| Formula | Symmetry | Case | Method | Remark | Result |
|---|---|---|---|---|---|
| an O vacancy near the interface of Si2N2O on Si(001) | - | 1.8 Å into the amorphous Si2N2O from interface 2, at a site bonded to 2 Si | HISS | one site in one model; shallow levels aren't counted; the defect moves or rebonds away from this site; its rebonding leaves an atom further out short of a bond | stable charge state at the Si VBM 1 e |
| cubic Cu2O | No. 224 | complex of an O vacancy defect and Zn on the Cu site, net charge +1 e | r2SCAN meta-GGA | such values missed their lab check, which had only other elements | average change in copper 2p binding energy from its perfect-crystal value for 3 atoms 1.9 Å from the defect center (initial-state approximation) 0.80 eV; average change in copper 2p binding energy from its perfect-crystal value for 6 atoms 3.2 Å from the defect center (initial-state approximation) 0.71 eV; average change in copper 2p binding energy from its perfect-crystal value for 3 atoms 3.8 Å from the defect center (initial-state approximation) 0.43 eV; ΔEB(Cu 2p) w.r.t. perfect bulk (initial-state approx., 1 atom, 4.1 Å from defect center) 0.67 eV |
| diffusion of the pair of substitutional Nb and a vacancy on Ni sites in bulk CsCl-type NiAl | - | - | r2SCAN meta-GGA | not checked against measurements | migration energy 2.75 eV |
| cubic AlAs | No. 216 | As primary knock-on atom (PKA), PKA coordinated by 4 Al, 144-atom supercell, 0 K, recoil direction [0.17 -1 0.01], 48° from the direction to a bonded neighbor, impact parameter 1.6 Å with the Al atom 4.4 Å ahead | r2SCAN molecular dynamics | not checked against measurements; from the kinematics of one head-on collision with a free atom | E_min of Xe ions to transfer Ed (any surviving defect) 17.7 eV; electron beam energy threshold for any lasting displacement damage 402 keV |
| ferroelectric orthorhombic HfO2 | - | complex of Si on the Hf site and Si on the Hf site, charge -1, spin 1/2, about C1 symmetry, nucleus: O with 1 Si at 1.67 Å and 2 Hf at 2.05 to 2.24 Å, 1.67 Å from the atom with the most spin | r2SCAN on HSE06 geometries | this charge is never the stable one; the electron may be partly the host's own; in a test radical the isotropic part was over 25% off the all-electron value | ¹⁷O hyperfine coupling (Axx + Ayy + Azz)/3 -46.0 MHz; electron–nuclear dipolar coupling constant T for ¹⁷O (A∥ = A_iso + 2T) -7.25 MHz |
| single-layer CuAlP2S6 with the CuInP2S6 structure | - | paraelectric reference structure, lattice constants of the ferroelectric phase | HSE06 on r2SCAN+rVV10 geometries | not checked against measurements | relative energy with respect to the polar structure 143.46 meV per 10-atom cell |
| reaction 2 MoCl4(g) + 8/3 (CH3)2NNH2(g) → Mo2N(s) + 8/3 CH3NCH2(g) + 5/6 N2(g) + 8 HCl(g) | - | - | optB88-vdW//rev-vdW-DF2 | this method missed its lab check, putting depositions too far uphill | ΔE_rxn (electronic) 1.66 eV; reaction free energy ΔG(T = 200 °C, pi = 1 bar for each gas) -3.75 eV; reaction free energy ΔG(T = 300 °C, pi = 1 bar for each gas) -4.66 eV; reaction free energy ΔG(T = 400 °C, pi = 1 bar for each gas) -5.58 eV |
| amorphous Si2N2O surface with 1.7 NH2/nm², 3.4 OH/nm² and 3.4 NH/nm² | - | etch step (*N)(*O)2Si(OH) + H2O(g) → (*O)2Si(OH)2 + *NH (H2O breaking the Si-N back bond), at the Si atom initially coordinated to three O at 1.62, 1.63 and 1.63 Å and one N at 1.71 Å, breaking the 1.71 Å bond, 1.18 nm² supercell | transition-state theory on rev-vdW-DF2//r2SCAN+rVV10 | r2SCAN+rVV10 missed its lab check on barriers; a higher saddle may lie on the way; its edge-sharing tetrahedra may be unusually reactive; one patch of a glass that a learned potential made; one site of one small amorphous model; the surface is metastable, as it has a lower form | common logarithm of the rate in s⁻¹ per empty site for crossing the barrier from the gas at 1 Torr and 250 °C -5.6; common logarithm of the rate in s⁻¹ per empty site for crossing the barrier from the gas at 1 Torr and 600 °C -2.5; log10 of the rate constant in s⁻¹ for reaction from the adsorbed state at 25 °C -14.2; log10 of the rate constant in s⁻¹ for reaction from the adsorbed state at 250 °C -2.5; log10 of the rate constant in s⁻¹ for reaction from the adsorbed state at 600 °C 3.7 |